First-principles data

LDA + Landauer transport run on Co at the Σ27 (115)[1-10] symmetric tilt grain boundary in fcc Cu, substituting for Cu, 3.01 solute atoms per nm² (remark: the same calculation in r2SCAN missed its lab check on pure metals' clean boundaries; may depend on the cell's size; the solute hardly binds there; the solute's site lies off the boundary plane; the functionals differ widely on the added resistance; what a magnetic solute adds depends strongly on the functional; may not be converged; the boundary changed form in its last relaxation) finished: specific resistance of one spin channel alone (spin up) = 0.265 fΩ m², specific resistance of one spin channel alone (spin down) = 0.753 fΩ m²
r²SCAN + Landauer transport run on fcc Rh Σ5 (310)[001] symmetric tilt grain boundary with Mn segregant, substituting for Rh, 4.38 solute atoms per nm² (remark: this method missed its lab check on pure metals' clean boundaries; the solute changed the boundary's structure; what a magnetic solute adds depends strongly on the functional; may not be converged) finished: specific resistance of one spin channel alone (spin up) = 1.20 fΩ m², specific resistance of one spin channel alone (spin down) = 1.05 fΩ m²
r²SCAN + Landauer transport run on Co substituting for Ni at the Σ5 (310)[001] symmetric tilt grain boundary in CsCl-type NiAl, 1.29 solute atoms per nm² (remark: this method missed its lab check on pure metals' clean boundaries; the solute hardly binds there; the solute's site lies off the boundary plane; what a magnetic solute adds depends strongly on the functional; the functionals differ on the solute's moment; may not be converged) finished: specific resistance of one spin channel alone (spin up) = 1.19 fΩ m², specific resistance of one spin channel alone (spin down) = 1.54 fΩ m²
PBEsol + Landauer transport run on Ni_Al at the Σ5(310)[001] STGB in RuAl (CsCl structure), 3.55 solute atoms per nm² (remark: the same calculation in r2SCAN missed its lab check on pure metals' clean boundaries; what a magnetic solute adds depends strongly on the functional; the functionals differ on the solute's moment; may not be converged; its magnetic state is unsure) finished: specific resistance of one spin channel alone (spin up) = 4.66 fΩ m², specific resistance of one spin channel alone (spin down) = 4.66 fΩ m²
r²SCAN + Landauer transport run on Mn segregated to the Σ7 (21-30)[0001] symmetric tilt GB in hexagonal close-packed Ru, substituting for Ru, 3.28 solute atoms per nm² (remark: this method missed its lab check on pure metals' clean boundaries; what a magnetic solute adds depends strongly on the functional; may not be converged) finished: specific resistance of one spin channel alone (spin up) = 1.52 fΩ m², specific resistance of one spin channel alone (spin down) = 1.49 fΩ m²
LDA + Landauer transport run on θ-CuAl2 symmetric tilt grain boundary (101)[010] with substitutional Mn on Al sites, 4.34 solute atoms per nm² (remark: the same calculation in r2SCAN missed its lab check on pure metals' clean boundaries; a lower structure of the clean boundary exists; what a magnetic solute adds depends strongly on the functional; may not be converged) finished: specific resistance of one spin channel alone (spin up) = 1.59 fΩ m², specific resistance of one spin channel alone (spin down) = 2.25 fΩ m²
r²SCAN + Landauer transport run on Mn at the [1-10]-tilt Σ11 (113) symmetric grain boundary in fcc Ir, substituting for Ir, 2.72 solute atoms per nm² (remark: this method missed its lab check on pure metals' clean boundaries; what a magnetic solute adds depends strongly on the functional; may not be converged) finished: specific resistance of one spin channel alone (spin up) = 0.749 fΩ m², specific resistance of one spin channel alone (spin down) = 0.879 fΩ m²
r²SCAN + Landauer transport run on (31-41) twin grain boundary in hcp titanium (remark: this method missed its lab check; may depend on the cell's size) finished: specific resistance of one spin channel alone (spin up) = 6.85 fΩ m², specific resistance of one spin channel alone (spin down) = 6.63 fΩ m²